{"formula": "M-type YTaO4", "case": "C-on-O substitution (3-fold site), x_C = 12.5%", "xc": "DFT-r2SCAN", "net μ_spin per cell [Bohr magnetons]": 2}
{"formula": "AlVO4", "sg": "F-43m", "case": "Ti substituting for V, 25% Ti", "xc": "mBEEF", "net μ_spin per cell [Bohr magnetons]": 1, "maximum site-projected spin moment [Bohr magnetons]": 0.171}